DFT results

With harmonic transition-state theory on r2SCAN+rVV10//rev-vdW-DF2, we obtain for SiH₃CH₃(ads) → CH₃(ads) + SiH₃(ads) on Si-terminated MoSi₂(112) (tetragonal phase) precovered with 16.9×10¹⁴ Si atoms/cm² (periodic surface cell of 1.24 square nanometres) (remark: the same calculation in rev-vdW-DF2 missed its lab check on clean surfaces' barriers; the surface itself rearranges; the layer rearranges into a lower form than its reference; the layer has a lower arrangement that the search missed; counts from the reactant's rearranged layer; the top may be too high, as its layer is in a higher form than the reactant's) a log10 of the rate constant of the forward reaction in s⁻¹ at 200 °C of -3.8, a log10 of the rate constant of the forward reaction in s⁻¹ at 300 °C of -1.2 and a log10 of the rate constant of the forward reaction in s⁻¹ at 400 °C of 0.7.

Calculations on an O atom (bonded to 2 In and 1 Ga; 3.92 Å from the defect) at interstitial H (charge +1; as a hydroxyl; nearest metals Ga at 2.3 Å, Ga at 2.4 Å, Ga at 2.7 Å, Ga at 2.8 Å and In at 2.9 Å) in a-In-Ga-O (cation ratio In:Ga = 1:1) with DFT (r2SCAN) (remark: not checked against measurements; a learned potential made the glass; without the cell's charged background, about 0.2 eV higher per unit of positive charge; with the core hole its sign may differ) yield an O 1s binding energy shift without final-state effects, relative to the O average in the defect-free film of 0.31 eV and an O 1s binding energy shift in the initial-state approximation, relative to the same atom without the defect of 0.10 eV.